Compound & Symmetry & System & Method & Remark & Result \\
\hline
Mo/N-terminated β-Mo2N(001) with adsorbed CO & - & - & optB88-vdW//rev-vdW-DF2 & the same calculation in rev-vdW-DF2 missed its lab check & adsorption energy (negative if bound) -1.93 eV; formation energy (against CH4(g), H2O(g) and H2(g)) 0.70 eV \\
Mo solute at the hcp Ru Σ7 (0001) twist grain boundary & - & preferred segregation site, areal solute density 1/1.33 nm⁻² & r²SCAN & - & shortest Mo-Ru distance from the solute 2.66 Å; Bader charge of the Mo solute 0.81 e; Voronoi volume of the Mo solute 13.9 Å³ \\
gas-phase dissociative electron attachment e⁻ + MoCl3(NMe2) → MoCl2(NMe2) + Cl⁻ & - & - & r2SCAN-D4//ωB97X-D3(BJ) & not checked against measurements & thermochemical threshold energy at 0 K 0.05 eV \\
In-Ga-O in the amorphous phase (In:Ga at. ratio 1:2) & - & O atom (bonded to 2 In and 1 Ga; 3.67 Å from the defect) at interstitial H (charge -1; as a hydroxyl; nearest metals Ga at 2.4 Å, In at 2.5 Å, In at 2.8 Å, Ga at 2.9 Å and Ga at 3.0 Å) & r²SCAN & such values missed their lab check; a learned potential made the glass; it may ionize in a larger cell; metals trap two of the electrons, and in HSE06 such forms are almost never as stable as charge +1 & quadrupole coupling C_Q of ¹⁷O 5.30 MHz; field-gradient asymmetry η 0.67 \\
InP & - & missing P atom (VP), total spin moment of 1 μB in the 0 charge state and 0 μB in the -1 charge state & DD-r2SCAN + one-dimensional multiphonon theory with HSE06 coupling & one charge is never the lowest (negative U); other routes probably dominate; such values missed their lab check badly, and real capture can be far faster & direct multiphonon capture cross-section at 300 K (electron capture at charge 0) 2.8e-17 cm² \\
polar orthorhombic (Pca21) HfO2 with La on 6.25% of the cation sites and compensating vacancies on 1.56% of the O sites & - & (111) layer strained biaxially by -3%, random alloy modelled by a single Hf30La2O63 SQS, no domain walls, long axis as 1 and polarization direction as 3, fluorite taken as the nonpolar reference & GGA-PBEsol & not checked against measurements & piezoelectric constant d33,f of a clamped film (along its normal) -6.51 pm/V \\
oxygen interstitial (O_i) in a-In-Ga-Zn-O with In:Ga:Zn = 4:2:3 & - & at a site where it rests at charge 0 as a peroxide ion, with O bonded to Ga at 1.96 Å, Zn at 2.07 Å, and O bonded to Zn at 2.19 Å, In at 2.29 Å, In at 2.37 Å & HISS & a learned potential made the glass; not checked against measurements, and a related check on crystals missed; a single hole may be bound too weakly; one site in one model & transition level below conduction band (0/-1) -0.03 eV; transition level below conduction band (-1/-2) 1.67 eV; transition level above valence band (0/-1) 3.22 eV; transition level above valence band (-1/-2) 1.52 eV \\
Ta on Hf's site in a stack of monoclinic HfO2(001) between TaC(001) electrodes & - & 3.3 Å from the electrode's outer plane at interface 1, in the monoclinic HfO2, at a site bonded to 1 C + 5 O, 7.5×10¹³ per cm² & LAK & one site in one model; the defect moves or rebonds away from this site; includes another atom's leaving its site; includes a wider rearrangement of the stack; not checked against measurements & formation energy at the electrode's Fermi level (against bcc Ta and hcp Hf) 0.96 eV \\
slab model of the orthorhombic Pca21 ZrO2 (011) surface (free-standing, 8 cation layers) & - & c as polar axis, positive polar surface functionalized with OH⁻ and negative one with H⁺, areal density 1 per 38 Å² each & r2SCAN+rVV10 & not checked against measurements; rough, as the bare film leaves this phase & energy change from the bare film (per pair of charges put on the faces, taking up H2O, negative if favorable) -1.074 eV \\
gaseous Nb(SiH3)Cl3 & - & name: trichloro(silyl)niobium & ωB97M-V//ωB97X-D3(BJ) & not checked against measurements & adiabatic electron affinity 2.68 eV \\
low-density non-crystalline InGaZnO4 (mass density 4.75 g/cm³) & - & 13 O atoms (those within 4 Å of the defect) at an O vacancy (charge 0; the missing O was bonded to 3 In; nearest metals In at 1.7 Å, In at 1.9 Å, In at 2.0 Å, Zn at 3.1 Å and Zn at 3.4 Å) & r²SCAN & not checked against measurements; a learned potential made the glass & mean initial-state O 1s binding-energy shift (relative to the same atoms without the defect) 0.05 eV \\
Si(100)-(2×1) slab with one NH2 at the same end of every dimer in a row and one H at the opposite end & - & O atom (in ClMoO2; bonded to Mo; one of 2 alike) of the adsorbed product of the step N-H* + MoO2Cl2 → N-MoO2Cl* + HCl, areal coverage of 0.85 per square nanometer & r2SCAN ΔSCF on r2SCAN+rVV10 geometries & not checked against measurements; the product may have lower forms & initial-state part of the O 1s shift (relative to O bonded to Mo in gaseous MoO2Cl2) -1.42 eV \\
Si(CH3)3(N(C(CH3)(NCH3))(CH3))* on Co(0001) & - & - & r2SCAN+rVV10//rev-vdW-DF2 & the same calculation in rev-vdW-DF2 missed its lab check & adsorption energy (negative if bound) -1.67 eV; formation energy (against CH4(g), NH3(g), SiH4(g) and H2(g)) 3.92 eV \\
AgCl (bulk) & Fm-3m & etch reaction AgCl(s) + Hacac(g) → Ag(acac)(g) + HCl(g) & HSE06-D3(BJ)//r2SCAN+rVV10 & only r2SCAN+rVV10 has a lab check's verdict & overall reaction energy per atom removed 3.20 eV \\
Nb & Im-3m & brittle cleavage parallel to the (100) crystallographic plane, bulk interplanar distance at the cut d = 1.65 Å & r2SCAN+rVV10 on r2SCAN geometries & not checked against measurements & relaxed work of separation (both faces together, in the 1×1 cell) 5.45 J/m²; rigid work of separation (both faces together, unrelaxed) 5.90 J/m²; peak traction (in rigid separation, estimated at r2SCAN's peak opening) 30.8 GPa \\
gaseous Bi(OtBu) & - & name: (tert-butoxo)bismuth & PBE0-D3(BJ)//ωB97X-D3(BJ) & the singlet is spin-contaminated, so the true gap is probably about twice this & electronic energy of the singlet relative to the triplet 0.29 eV \\